First-principles data

Q: What does r2SCAN give for Sc$_3$Fe$_8$Zn (space group R3m)?
A: The atomic volume is 14 Å³/atom.